HSE run on wurtzite aluminum nitride, zinc-on-aluminum substitution paired with a lithium-on-aluminum substitution, charge 0, spin 3/2, about Cs symmetry, nucleus: N with 2 Al at 1.86 Å, 1 Li at 1.96 Å and 1 Zn at 2.04 Å, 3.46 Å from the atom with the most spin finished: spin-up minus spin-down p occupation in the atom's PAW sphere = 0.472 electrons
HSE run on a Si vacancy near the interface of Si3N4 on Si(001), 3.8 Å into the Si from interface 1, at a site bonded to 4 Si (remark: one site in one model; the defect moves or rebonds away from this site; its rebonding leaves an atom further out short of a bond) finished: net spin polarization N↑ − N↓ in charge state -1 = 1 Bohr magnetons, closest Si–Si distance across the vacancy at charge -1 = 2.38 angstrom, Hirshfeld spin moment of the Si atom carrying the most spin, charge state -1 = 0.57 Bohr magnetons